Formula, Case, Theory, Remark, ¹⁷O principal hyperfine coupling constant (smallest in magnitude) [MHz], ¹⁷O principal hyperfine coupling constant (middle by magnitude) [MHz], ¹⁷O principal hyperfine coupling constant (largest in magnitude) [MHz], Core contribution to the ¹⁷O Fermi contact term [MHz]
alpha-quartz silica, "germanium-for-silicon substitution, charge -1, spin 1/2, about C1 symmetry, nucleus: O with 1 Si at 1.59 Å and 1 Ge at 1.88 Å, 1.88 Å from the atom with the most spin, mean of 2 alike", HSE06, "a lower, rearranged state exists", -104, -105, -199, 24.6